Computed values

* YSeI (space group Pmmn): rVV10 bulk modulus 23 GPa
* Sc2MnOs2Sn (space group P-3m1): MACE-MPA-0 (machine-learned potential) bulk modulus 147 GPa
* Bi2OSe2 (space group Cmc21): PET-OMat-S (machine-learned potential) bulk modulus 33 GPa
* Sn2GeSi5 (space group Cmm2): PBEsol bulk modulus 73 GPa